VIBr (space group Pca21) was studied in DFT (r2SCAN), where its density equals 5.05 g/cm³, its energy above competing phases equals 113 meV/atom and its cohesive energy equals 3.39 eV/atom.
Within r2SCAN+U fit to orders, BaNi2F6 (space group Fm-3m) is found to have a magnon bandwidth by the fit to orders of 72 meV, a Curie-Weiss temperature by the fit to orders of -299 K, a magnon speed by the fit to orders of 25.1 km/s and a mean-field Néel temperature by the fit to orders of 279 K.